Simulation summary

Crystal & Symmetry & System & Method & Result \\
\hline
WPdPt & Cmcm & - & r²SCAN & calculated bandgap 0.00 eV \\
ordered Ga0.25Al0.75P & P3m1 & - & GGA-PBEsol & atomic volume 20.4 A^3/atom \\
WFe2Ni & P4/mmm & under an applied pressure of 2.5 GPa & AM05 & net magnetic moment μ 0.44 μ_B/atom \\
BeCd3Te2Se2 & Cmm2 & - & r²SCAN & highest phonon frequency at q = 0 for the cell used in the calculation 403.2 1/cm; energy of mixing ΔE_mix (reference states: BeCd3Se4 and BeCd3Te4, both in space group P-43m) 18.03 meV/atom \\